DFT results

We ran PBE on Va_Cu⁰ (site 1 of 2) in Cu₃Li (space group Fmmm) (32-atom supercell at -0.5% (110) epitaxial strain) and found that its average outward displacement of the defect's nearest neighbors is -0.020 angstrom and its maximum host-atom displacement Δr_max is 0.138 angstrom. When a neutral O vacancy (site 2 of 2) in BaZrO3 (space group P4/mmm) (under +1.5% of biaxial strain in the (001) plane, 30-atom cell) is calculated with PBE, the average outward displacement of the defect's nearest neighbors is 0.032 angstrom and the maximum host-atom displacement Δr_max is 0.127 angstrom. We ran r2SCAN on Zr_Mg⁰ (4-fold site) in Mg₂O₈Zr₃ (space group P6₃mc) (supercell of 26 atoms) and found that its average outward displacement of the defect's nearest neighbors is -0.021 angstrom and its maximum host-atom displacement Δr_max is 0.363 angstrom. We ran PBE on Va_K⁰ in KBBF (BBe₂F₂KO₃) (supercell of 36 atoms) and found that its average outward displacement of the defect's nearest neighbors is 0.177 angstrom and its maximum host-atom displacement Δr_max is 0.191 angstrom. We ran r2SCAN on Va_F⁰ (site 1 of 2) in F₃PY₂ (space group Cmmm) (supercell of 24 atoms) and found that its average outward displacement of the defect's nearest neighbors is 0.125 angstrom and its maximum host-atom displacement Δr_max is 0.174 angstrom. When a neutral Si-on-Ru antisite in FeSi-type RuSi (space group P213) (32-atom cell) is calculated with PBEsol, the average outward displacement of the defect's nearest neighbors is -0.002 angstrom and the maximum host-atom displacement Δr_max is 0.191 angstrom. We ran rVV10 on W_Se⁰ (next to 3 Mo) in MoSe₄W (space group P-6m2) (supercell of 24 atoms) and found that its average outward displacement of the defect's nearest neighbors is -0.035 angstrom and its maximum host-atom displacement Δr_max is 0.062 angstrom. When Nb_Ta⁰ (site 3 of 3) in NbO₁₀Ta₃ (space group Pm) (supercell of 28 atoms) is calculated with PBEsol, the average outward displacement of the defect's nearest neighbors is 0.001 angstrom and the maximum host-atom displacement Δr_max is 0.027 angstrom. When Mg_Zn⁰ (site 1 of 2) in MgO₄Zn₃ (space group I-42m) (32-atom supercell at +2.4% (001) epitaxial strain) is calculated with PBEsol, the average outward displacement of the defect's nearest neighbors is -0.010 angstrom and the maximum host-atom displacement Δr_max is 0.013 angstrom. When Va_Pb⁰ in Ge₂PbSi (space group R3m) (supercell of 28 atoms) is calculated with PBE, the average outward displacement of the defect's nearest neighbors is -0.594 angstrom and the maximum host-atom displacement Δr_max is 0.846 angstrom. We ran PBE+D3(BJ) on Va_S⁰ (next to 3 V) in S₄VW (space group Amm2) (24-atom supercell at -3% (10-10) epitaxial strain) and found that its average outward displacement of the defect's nearest neighbors is 0.170 angstrom and its maximum host-atom displacement Δr_max is 0.468 angstrom. We ran r2SCAN on Va_Ti⁰ (site 2 of 3) in Ge₃Si₅Ti₄ (space group C2) (supercell of 36 atoms) and found that its average outward displacement of the defect's nearest neighbors is -0.033 angstrom and its maximum host-atom displacement Δr_max is 0.193 angstrom. When Va_As⁰ in aluminum arsenide (AlAs) (supercell of 32 atoms) is calculated with r2SCAN, the average outward displacement of the defect's nearest neighbors is -0.195 angstrom and the maximum host-atom displacement Δr_max is 0.195 angstrom. When Va_Se⁰ in PdSSe (space group P2₁/c) (supercell of 24 atoms) is calculated with rev-vdW-DF2, the average outward displacement of the defect's nearest neighbors is -0.215 angstrom and the maximum host-atom displacement Δr_max is 0.595 angstrom. When Mg_Si⁰ in chalcopyrite magnesium silicon nitride (supercell of 32 atoms) is calculated with PBEsol, the average outward displacement of the defect's nearest neighbors is 0.255 angstrom and the maximum host-atom displacement Δr_max is 0.265 angstrom. We ran PBEsol on Va_Sn⁰ in AsPSnZn (space group P3m1) (supercell of 36 atoms) and found that its average outward displacement of the defect's nearest neighbors is -0.294 angstrom and its maximum host-atom displacement Δr_max is 0.404 angstrom. When Va_Ti⁰ (site 1 of 3) in Si₈Ti₅V₃ (space group Cmmm) (supercell of 32 atoms) is calculated with r2SCAN, the average outward displacement of the defect's nearest neighbors is -0.047 angstrom and the maximum host-atom displacement Δr_max is 0.134 angstrom. When Va_Zr⁰ in Ba₂O₆SnZr (space group Fm-3m) (supercell of 40 atoms) is calculated with PBE, the average outward displacement of the defect's nearest neighbors is 0.103 angstrom and the maximum host-atom displacement Δr_max is 0.156 angstrom. We ran PBEsol on Va_C⁰ (site 1 of 2) in CSi₂ (space group P3m1) (supercell of 24 atoms) (remark: doubtful: the cells may differ in a second way, such as a distortion that only some of them made, so their differences needn't come from the stated change) and found that its average outward displacement of the defect's nearest neighbors is 0.035 angstrom and its maximum host-atom displacement Δr_max is 2.006 angstrom. We ran PBE on Si_Sn⁰ (next to 1 Ge and 3 Si) in GeSiSn (space group P3m1) (supercell of 36 atoms) and found that its average outward displacement of the defect's nearest neighbors is -0.183 angstrom and its maximum host-atom displacement Δr_max is 0.197 angstrom. We ran PBE on Va_Pt⁰ (6-fold site) in NiPt₃Si₄ (space group I4mm) (supercell of 32 atoms) and found that its average outward displacement of the defect's nearest neighbors is -0.059 angstrom and its maximum host-atom displacement Δr_max is 0.197 angstrom. We ran PBE on a neutral As vacancy (next to 3 Ga and 1 In) in InGaPAs (space group P3m1) (32-atom cell) and found that its average outward displacement of the defect's nearest neighbors is -0.068 angstrom and its maximum host-atom displacement Δr_max is 0.625 angstrom. We ran r2SCAN on Va_Si⁰ (site 3 of 8) in GeSi₁₅ (space group Amm2) (supercell of 32 atoms) and found that its average outward displacement of the defect's nearest neighbors is -0.075 angstrom and its maximum host-atom displacement Δr_max is 0.201 angstrom. We ran PBEsol on Va_Mg⁰ (site 2 of 3) in MgO₂Zn (space group C2) (supercell of 36 atoms) and found that its average outward displacement of the defect's nearest neighbors is 0.233 angstrom and its maximum host-atom displacement Δr_max is 0.315 angstrom. We ran r2SCAN on a neutral B-on-P antisite in zinc-blende BP (space group F-43m) (54-atom cell) and found that its average outward displacement of the defect's nearest neighbors is -0.124 angstrom and its maximum host-atom displacement Δr_max is 0.124 angstrom. When Va_S⁰ (next to 6 Lu) in Lu₃S₄Sc (space group Pm-3m) (supercell of 32 atoms) is calculated with r2SCAN, the average outward displacement of the defect's nearest neighbors is -0.076 angstrom and the maximum host-atom displacement Δr_max is 0.076 angstrom. We ran PBEsol on Va_Hf⁰ (next to 3 C) in Al₂CHf₄N (space group P-3m1) (supercell of 32 atoms) and found that its average outward displacement of the defect's nearest neighbors is 0.093 angstrom and its maximum host-atom displacement Δr_max is 0.105 angstrom. We ran PBEsol on a neutral S-on-Te antisite (site 2 of 3) in Mg2Zn4S3Te3 (space group P3m1) (36-atom cell) and found that its average outward displacement of the defect's nearest neighbors is -0.236 angstrom and its maximum host-atom displacement Δr_max is 0.324 angstrom. When Va_S⁰ in MoS₂Se₂W (space group P-6m2) (supercell of 24 atoms) is calculated with PBE+D3(BJ), the average outward displacement of the defect's nearest neighbors is -0.039 angstrom and the maximum host-atom displacement Δr_max is 0.044 angstrom. When Va_Ta⁰ in Co₂Ta (space group R-3m) (24-atom supercell at +1% (111) epitaxial strain) is calculated with PBEsol, the average outward displacement of the defect's nearest neighbors is -0.041 angstrom and the maximum host-atom displacement Δr_max is 0.297 angstrom. We ran PBEsol on Ni_Co⁰ in CoNi₃ (space group I4/mmm) (supercell of 32 atoms) and found that its average outward displacement of the defect's nearest neighbors is 0.006 angstrom and its maximum host-atom displacement Δr_max is 0.009 angstrom. When a neutral As vacancy in Ga4PAsSb2 (space group P1) (32-atom cell) is calculated with r2SCAN, the average outward displacement of the defect's nearest neighbors is -0.659 angstrom and the maximum host-atom displacement Δr_max is 2.494 angstrom.